DFT results

## AuNi2 (#164)
DFT (r2SCAN) results
remark: doubtful: it includes the strain energy of another functional's geometry
E_form: 0.23 eV per atom

## ZnPbSe2, 2D slab
DFT-PBEsol results
remark: doubtful: it includes the strain energy of another functional's geometry
E_form: -0.34 eV per atom

## ordered Hf0.5Zr0.5CuSn0.5Si0.5P (#25), SL with (m, n) = (1, 1)
DFT (LDA) results
mean density of states in a window of roughly ±0.4 eV centred on EF: 0.195 states/eV per atom

## CoInSn (P4/nbm), 2 + 2 superlattice
MACE-MPA-0 (machine-learned potential) results
volume per atom: 18.6 Å3/atom

## GaFe2Ti (#123)
DFT (LDA) results
total magnetic moment per atom: 0.14 Bohr magnetons per atom

## RuCo3Y2Si2Ge2 (#25), SL with (m, n) = (1, 1)
MGGAC results
mean density of states in a window of roughly ±0.4 eV centred on EF: 0.521 states/eV per atom
spin polarization near the Fermi level: 15.68 %

## HgAuAgLi2Hf (#7), SL with (m, n) = (2, 2)
PET-MAD-S 1.6 (machine-learned potential) results
isotropic shear modulus μ (Hill approximation): 14.88 GPa
VRH-averaged elastic modulus E: 41.11 GPa
Voigt-Reuss-Hill Poisson ratio ν_VRH: 0.381
polycrystalline P-wave velocity: 2.676 km s⁻¹
polycrystalline transverse sound velocity: 1.174 km s⁻¹
θD from the mean sound velocity: 150.9 K

## ZrSeHI, 2D slab, bilayer, 180° twist, Se on top of H
HLE17 results
remark: doubtful
ionization potential (IP): 4.49 eV

## In2Cd2AuRh (#99), SL with (m, n) = (1, 1)
PET-MAD-S 1.6 (machine-learned potential) results
isotropic shear modulus μ (Hill approximation): 11.18 GPa
VRH-averaged elastic modulus E: 31.97 GPa
maximum zone-centre phonon frequency ω_max of the modelled cell: 185.7 cm^-1
Voigt-Reuss-Hill Poisson ratio ν_VRH: 0.429
polycrystalline P-wave velocity: 3.121 km s⁻¹
polycrystalline transverse sound velocity: 1.097 km s⁻¹

## GeScBiS2Te2 (#25), SL with (m, n) = (2, 2)
PET-MAD-S 1.6 (machine-learned potential) results
volume per atom: 29.3 Å3/atom

## NpO2F2, sheet, two layers, parallel, O over O
hybrid DFT (HSE06) results
theoretical bandgap: 3.56 eV

## silicon phosphide, 2D slab, bilayer, 180° twist, P on top of Si
HSE06+D3 results
theoretical direct band gap: 2.751 eV
bilayer E_bind per unit area: 0.211 J m⁻²